formula  space group  system  functional  remark  result  observed
barium lead titanium oxide (BaPbTi3O8)  Cm  -  GGA-PBEsol  -  transverse acoustic velocity v_T in polycrystalline form 2.651 km s⁻¹; θ_D from elastic constants 365.5 K  -
Cd3SbBrCl2  Pm  -  r2SCAN meta-GGA  -  volume per atom 34.0 Å^3/atom  -
cobalt aluminum silicide (CoAlSi)  P21/m  -  SevenNet-0 (machine-learned potential)  -  K_0 114 GPa  -
MgScZnNi intermetallic  F-43m  -  PET-OMat-S (machine-learned potential)  -  K_0 81 GPa  -
MgZrZn  P4/nmm  -  HISS  -  D(E) averaged from about 0.2 eV below to about 0.2 eV above E_F 0.450 states/eV per atom  -
SiSSe  C2/m  pressurized to 1 GPa  HSE06+D3  -  lowest zone-center optical phonon frequency (negative if imaginary) 64.20 cm⁻¹  -
MoTiSiGe3  C2  -2.25% equibiaxial strain in (010), other strain components zero  PET-MAD-S 1.6 (machine-learned potential)  -  E(ε) − E(0) 21.28 meV atom⁻¹; ⟨σ_∥⟩ (tension positive) -10.84 GPa  -
α-elemental boron  R-3m  under uniaxial strain of +0.75% in the [11-20] direction  optB88-vdW  -  theoretical band gap E_g 1.69 eV  unstrained B (phase not stated): band gap = 1.6 eV
TiNi2Al intermetallic  P4/mmm  -  r2SCAN+rVV10  doubtful: it includes the strain energy of another functional's geometry  formation energy -0.52 eV/atom  -
NaLi2Se8S  Imm2  -  r2SCAN meta-GGA  -  average distance from S to the nearest atom 2.172 Å  -
Ta3W2V intermetallic  P4/mmm  -  HSE03  -  lowest zone-center optical phonon frequency (negative if imaginary) 55.99 cm⁻¹  -
PtNiAl2 intermetallic  P4/mmm  -  GGA-PBEsol  -  D(E) averaged from about 0.2 eV below to about 0.2 eV above E_F 0.374 states/eV per atom; average Fermi velocity 7.175 10⁵ m/s; direction-averaged Drude plasma frequency 6.952 eV; bare in-plane plasma frequency ω_p,ab 7.044 eV; free-carrier plasma energy in the c direction 6.763 eV; directionally averaged resistivity–mean free path product 8.350 10⁻¹⁶ Ω m²  -